DFT results

InGaZnO4 in the amorphous phase, O atom (bonded to 2 In and 2 Zn; 3.53 Å from the defect) at an O vacancy (charge 0; the missing O was bonded to 2 In, 1 Ga and 1 Zn; nearest metals In at 2.0 Å, In at 2.1 Å, Ga at 2.4 Å, Zn at 2.4 Å and In at 3.2 Å) by LAK on r2SCAN geometries (remark: such values missed their lab check; a learned potential made the glass) → nuclear quadrupole coupling constant C_Q of ¹⁷O -2.40 MHz
amorphous In-Ga-Zn oxide (In:Ga:Zn = 1:1:2), O atom (bonded to 2 Ga and 2 Zn; 3.57 Å from the defect) at interstitial H (charge +1; as a hydroxyl; nearest metals Zn at 2.3 Å, Zn at 2.6 Å, Zn at 2.6 Å, In at 2.7 Å and In at 2.8 Å) by LAK on r2SCAN geometries (remark: such values missed their lab check; a learned potential made the glass) → nuclear quadrupole coupling constant C_Q of ¹⁷O 2.74 MHz